First-principles data

[LDA] PbTe₂Zn [P3m1, #156]: calculated minimum direct band gap = 1.302 eV